Calculations on Mn4FeGe3 in P-6c2 with r2SCAN meta-GGA yield a volume of 13.9 Å³ per atom.

Calculations on orthorhombic Er2Co2Sn in Cmmm, No. 65 with r2SCAN meta-GGA (remark: 4f moments left out) yield a largest atomic moment of 1.57 μB, a magnetisation of 0.00 T, a size of the spin polarisation at Fermi level of 0.00 % and a lead of parallel spins over the best other order of -47 meV per magnetic atom.

Calculations on orthorhombic BaAu3In3 in Pmmn, No. 59 with r2SCAN+rVV10 yield a density of 10.72 g/cm³, an energy above competing phases of -30 meV/atom, a cohesive energy of 3.66 eV/atom and a states at Fermi level of 0.39 per eV per atom.

Calculations on a (100) slab of cubic CaGdAl4 in F-43m, No. 216 with r2SCAN meta-GGA yield a surface energy of 1.21 J/m².